CdBe3S2Te2 (Pm) was studied in DFT-PBEsol, where its hole mass (harmonic mean over directions) equals 0.316 m_e, its shear modulus (Hill average) equals 33.68 GPa, its Young's modulus (Hill average) equals 86.17 GPa, its Poisson's ratio (Hill average) equals 0.279 and its longitudinal speed of sound in a polycrystal equals 4.869 km/s.
Within BLYP, Co2NiIn3 (P4/mmm) is found to have a magnetic moment of 0.20 μB/atom.